Calculated properties

According to PBEsol on r2SCAN+rVV10 geometries, the layered Ruddlesden-Popper perovskite Ba2SnO4 (stress-free, space group I4/mmm, the ideal Ruddlesden-Popper cell's axes a ≤ b) (remark: not checked against measurements) has an average oxygen Born charge along a of -2.41 e, an average Born effective charge of O along the b axis of -2.41 e and an avg. O Born effective charge (BEC, cc component) of -2.37 e.
At the PBEsol on r2SCAN+rVV10 geometries level, anatase TiO2 with 1 Sc for Ti and 1 interstitial Li in 8 formula units (lowest arrangement found, stress-free, space group P1, the ideal anatase cell's axes a ≤ b) (remark: not checked against measurements; functionals give different space groups) shows an average oxygen Born charge along a of -3.14 e, an average Born effective charge of O along the b axis of -3.10 e, an avg. O Born effective charge (BEC, cc component) of -2.73 e, an average lithium Born charge along a of 0.91 e, an average Born effective charge of Li along the b axis of 0.87 e and an avg. Li Born effective charge (BEC, cc component) of 0.95 e.